Calculated properties

tin-doped Hf0.5Zr0.5O2, orthorhombic, space group Pbcn (No. 60), 12.5% cation-site doping (stress-free, one quasi-random Hf14Zr14Sn4O64 cell) was studied in r2SCAN+rVV10 (remark: not checked against measurements), where its pseudocubic lattice parameter, shortest axis equals 4.936 Å, its intermediate pseudocubic lattice parameter equals 5.199 Å and its longest pseudocubic lattice parameter equals 5.683 Å.

monoclinic P21/c HfO2 with 6.25% cation-site Gd doping and 1.56% of O sites vacant for charge compensation (clamped to the polar phase's (001) plane at -3% biaxial strain, in its own lowest orientation, one quasi-random Hf30Gd2O63 cell) was studied in LDA (remark: not checked against measurements), where its pseudocubic lattice parameter, shortest axis equals 4.846 Å, its intermediate pseudocubic lattice parameter equals 5.043 Å and its longest pseudocubic lattice parameter equals 5.376 Å.

monoclinic (P21/c) ZrO2 with Sr on 6.25% of the cation sites and compensating vacancies on 3.12% of the O sites (stress-free, one quasi-random Zr30Sr2O62 cell) was studied in r2SCAN+rVV10 (remark: not checked against measurements), where its pseudocubic lattice parameter, shortest axis equals 5.166 Å, its intermediate pseudocubic lattice parameter equals 5.223 Å and its longest pseudocubic lattice parameter equals 5.343 Å.

Within r2SCAN+rVV10, germanium-doped HfO2, orthorhombic, space group Pbcn (No. 60), 25% cation-site doping (stress-free, one quasi-random Hf24Ge8O64 cell) (remark: not checked against measurements) is found to have a pseudocubic lattice parameter, shortest axis of 4.809 Å, an intermediate pseudocubic lattice parameter of 5.063 Å and a longest pseudocubic lattice parameter of 5.553 Å.

monoclinic (P21/c) ZrO2 with Si on 6.25% of the cation sites (clamped to the polar phase's (001) plane at +2% biaxial strain, in its own lowest orientation, one quasi-random Zr30Si2O64 cell) was studied in LDA (remark: not checked against measurements), where its pseudocubic lattice parameter, shortest axis equals 5.079 Å, its intermediate pseudocubic lattice parameter equals 5.104 Å and its longest pseudocubic lattice parameter equals 5.342 Å.

antipolar orthorhombic Pbca ZrO2 with a cerium cation fraction of 6.25% (clamped to the polar phase's (111) plane at +3% biaxial strain, in its own lowest orientation, one quasi-random Zr30Ce2O64 cell) was studied in LDA (remark: not checked against measurements), where its pseudocubic lattice parameter, shortest axis equals 5.095 Å, its intermediate pseudocubic lattice parameter equals 5.109 Å and its longest pseudocubic lattice parameter equals 5.283 Å.

Within r2SCAN+rVV10, monoclinic P21/c Hf0.5Zr0.5O2 with 3.12% cation-site Sr doping and 1.56% of O sites vacant for charge compensation (clamped to the polar phase's (111) plane at +3% biaxial strain, in its own lowest orientation, one quasi-random Zr16Hf15SrO63 cell) (remark: not checked against measurements) is found to have a pseudocubic lattice parameter, shortest axis of 4.991 Å, an intermediate pseudocubic lattice parameter of 5.161 Å and a longest pseudocubic lattice parameter of 5.350 Å.

tetragonal (P42/nmc) Hf0.5Zr0.5O2 with Ga on 3.12% of the cation sites and F on 1.56% of the anion sites (stress-free, one quasi-random Zr16Hf15GaO63F cell) was studied in r²SCAN (remark: not checked against measurements; the tetragonal cell has distorted in this method), where its pseudocubic lattice parameter, shortest axis equals 5.079 Å, its intermediate pseudocubic lattice parameter equals 5.096 Å and its longest pseudocubic lattice parameter equals 5.239 Å.